Simulation summary

[r2SCAN] Mo8AgEu4Cs3O32 (C2): density = 5.03 g/cm³, energy above competing phases = 15 meV/atom, cohesive energy = 5.52 eV/atom